Formula & Space group & System & Functional & Result \\
\hline
monoclinic AgGaTeSe & Cc, no. 9 & - & r²SCAN+rVV10 shifted to the HSE06 gap & static refractive index n(0) 2.88; electronic contribution to the dielectric constant 8.29; refractive index at 589 nm 3.31; long-wavelength birefringence 0.035; optical birefringence at 589 nm 0.084; threshold energy for direct absorption of 1 per micrometer 1.48 eV \\
tetragonal Y2NbPt9 & P4/mmm, no. 123 & - & r2SCAN & 400–700 nm absorption cross section per volume of a sphere in water in the small-particle limit 7.7 μm²/μm³; 700–1350 nm absorption cross section per volume of a sphere in water in the small-particle limit 2.5 μm²/μm³ \\
orthorhombic Mg2(SeO3)F2 & Pnma, no. 62 & - & r2SCAN & Se–O nearest-neighbor distance 1.70 Å; Mg–F nearest-neighbor distance 2.01 Å \\
tetragonal Y2AgZn3Al4 & P-4m2, no. 115 & - & r2SCAN & density of electronic states at εF 0.33 per eV per atom \\
monoclinic PbTe5O11 & C2/c, no. 15 & - & r2SCAN & average electron effective mass 3.10 m₀ \\
C14H16N2O6S2 & P21/c & - & r²SCAN+rVV10 & S quadrupolar coupling constant CQ (absolute value) 33.6 MHz; highest nuclear quadrupole resonance frequency of sulfur 17.2 MHz \\
π-Cr3Ni2N & - & - & r2SCAN & shear modulus μ 108 GPa; modulus of elasticity 263 GPa; transverse contraction ratio 0.22; ρ_calc 7.38 g/cc; hydrostatic bulk modulus 155 GPa; universal elastic anisotropy index 0.10 \\
tetragonal TbCuSb2 & P4/nmm, no. 129 & - & r2SCAN & imaginary part of the interband dielectric function at 3 eV 19; imaginary part of the interband dielectric function at 5 eV 8.8 \\
orthorhombic Y2IrP & Amm2, no. 38 & iridium-193 Mössbauer spectra & r2SCAN & iridium isomer shift referenced to metallic iridium 1.63 mm/s \\
tetragonal Rh2NiAl & P4/mmm, no. 123 & - & r2SCAN & density of electronic states at εF 0.88 per eV per atom \\
hexagonal Sc5Sn3As & P63/mcm, no. 193 & - & r2SCAN & theoretical band gap 0.00 eV \\
orthorhombic BaV6O11 & Cmcm, no. 63 & - & r²SCAN+U & volume magnetization μ0M 0.59 T \\